Computed values

compound; symmetry; system; functional; remark; result
wurtzite AlN; P6_3mc, No. 186; As incorporated on the Al sublattice (As_{Al}), charge -2, As relaxed off the site, no free-carrier scattering, 1e20 defects/cm³, averaged over directions; PBEsol (partly with r2SCAN force constants) + T-matrix and Boltzmann transport; "the same calculation in r2SCAN missed its lab check on dopants that give free carriers; the defect's scattering is probably a little low; from a small supercell, whose images affect the defect strongly"; lattice thermal conductivity at 300 K (with only the defect's force-constant change) 97.6 W/(m K)
zinc-blende GaP; F-43m; Mg on Ga's site, charge -1, no free-carrier scattering, 1e20 defects/cm³; PBEsol (partly with r2SCAN force constants) + T-matrix and Boltzmann transport; the same calculation in r2SCAN missed its lab check on dopants that give free carriers; lattice thermal conductivity at 300 K (with only the defect's mass change) 70.5 W/(m K)